According to LDA, tetragonal Pb₂Cl₅F in I4mm (remark: doubtful: it includes the strain energy of another functional's geometry) has a mixing energy relative to PbF₃ and PbCl₃ in the Fm-3m structure of -23.02 meV per atom.